{"compound": "CoNiP2", "space_group": "Pmma", "method": "PET-OMat-S (machine-learned potential)", "bulk modulus B [GPa]": 176}